Computed values

HSE run on oxygen interstitial close to the amorphous HfO2/amorphous InGaZn4O7 interface, layer: amorphous HfO2, distance from interface 1: 4.3 Å, bonded atoms: 2 Hf + 1 O (charge +2), 3 Hf (charge -2) (remark: one site in one model; one charge is only metastable; the glass itself may hold the carrier; not converged with the cell's size; this method missed its lab check) finished: 0/-1 trap level above the valence band edge of amorphous InGaZn4O7 = 2.57 eV, (0/-1) charge transition level below the CBM of amorphous InGaZn4O7 = -0.10 eV, 0/-1 trap level above the valence band edge of amorphous HfO2 = 2.40 eV, (0/-1) charge transition level below the CBM of amorphous HfO2 = 3.16 eV